{"formula": "tantalum(V) oxide", "sg": "#55", "xc": "DFT (PBE)", "total-energy difference E − E_Pmm2 [meV per atom]": 12.80}
{"formula": "HfO6Pb2Ti", "sg": "#99", "xc": "revPBE", "remark": "doubtful: it includes the strain energy of another functional's geometry", "total-energy difference E − E_Pmm2 [meV per atom]": -5.54}
{"formula": "PZT 50/50", "sg": "#25", "case": "initial symmetry Pm", "xc": "PW91", "remark": "doubtful: it includes the strain energy of another functional's geometry", "total-energy difference E − E_Pmm2 [meV per atom]": -0.19}
{"formula": "O6Sr2TiZr", "sg": "#99", "xc": "DFT (PBE)", "total-energy difference E − E_Pmm2 [meV per atom]": 5.75}
{"formula": "O6SnSr2Zr", "sg": "#99", "xc": "MACE-MPA-0+D3(BJ) (machine-learned potential)", "total-energy difference E − E_Pmm2 [meV per atom]": 0.05}